First-principles data

[rev-vdW-DF2] reaction Al(N(CH3)2)3* + ZrCpCl3* → Al(N(CH3)2)3Cl* + ZrCpCl2* on Al-terminated D023-ZrAl3(110) (remark: this method missed its lab check): activation barrier with respect to the separately adsorbed reactants = 1.15 eV
[RPBE//rev-vdW-DF2] the reaction SiCl* + H* → HCl* + Si* on Co(0001) (remark: the path's real top is probably higher; only an estimate, as no saddle converged): activation barrier with respect to the separately adsorbed reactants = 2.13 eV
[optB88-vdW//rev-vdW-DF2] reaction Mo(CH2CHCH2)Cp(CO)2* + H* → MoCp(CO)2* + CH3CHCH2* on Mo(110) precovered with 4.6 H per nm², surface cell area 1.75 nm² (remark: the same calculation in rev-vdW-DF2 missed its lab check on clean surfaces' barriers; a bond is so stretched that an adsorbate may be little more than its pieces; an adsorbed state may be short-lived; a lower path, on which other bonds change too, may exist; the barrier may be too low, as DFT didn't follow the whole path; DFT didn't follow the whole path): activation barrier with respect to the separately adsorbed reactants = 1.06 eV
[RPBE//rev-vdW-DF2] the reaction Ir(MeCp)(cod)* + O* → Ir(cod)* + cyclo[C(CH3)(O)CHCHCHCH]* on Ir(111) precovered with 5.0 O per nm², 1.61 nm² cell, cod: 1,5-cyclooctadiene (remark: the barrier may be too high, as the path starts above the reactants' lowest state; the path may rise further; only an estimate, as no saddle converged): activation barrier with respect to the separately adsorbed reactants = 2.78 eV